First-principles data

At the RPBE//rev-vdW-DF2 level, the reaction CHCHCCHCHC* → CHCCHCHC* + CH* on Co(0001) (remark: not checked against measurements) shows an energy of reaction with all species adsorbed separately of -0.31 eV.
At the rev-vdW-DF2 level, the reaction Cu(C2H5)* + H* → Cu* + C2H6* on Al-terminated θ-CuAl2(001) (remark: this method puts whole depositions too far uphill; the surface itself rearranges) shows an energy of reaction with all species adsorbed separately of -0.40 eV.